Simulation summary

free-standing (101) slab of polar orthorhombic (Pca21) HfO2 with 8 cation layers, polar axis c, with 1 × (F⁻ added on the positive face and O replaced by F on the negative face) per 36 Å² cell / LDA on r²SCAN+rVV10 geometries (remark: not checked against measurements; the bare film is only metastable) / energy change from the bare film (per pair of charges put on the faces, taking up HF and giving off H2O, negative if favorable) -4.243 eV
free-standing (110) slab of tetragonal (P42/nmc) ZrO2 with 6 cation layers, indexed on a 3.6 × 3.6 × 5.2 Å cell, with 1 × (O replaced by NH) on each face per 26 Å² cell / r²SCAN+rVV10 (remark: not checked against measurements; the bare film is only metastable; it may have no barrier to the lower form; only metastable) / energy change from the bare film (per O replaced by NH, taking up NH3 and giving off H2O, negative if favorable) 0.965 eV
free-standing (101) slab of polar orthorhombic (Pca21) Hf0.5Zr0.5O2 with 8 cation layers, polar axis c, Hf and Zr in alternate planes, with 1 × (3 O replaced by 2 N) on each face per 37 Å² cell, faces named by its polarization as cut / PBEsol on r²SCAN+rVV10 geometries (remark: not checked against measurements; the film left that phase as it relaxed, and what it became depends on the search; the bare film is only metastable) / energy change from the bare film (per 3 O replaced by 2 N, taking up NH3 and giving off H2O, negative if favorable) 3.643 eV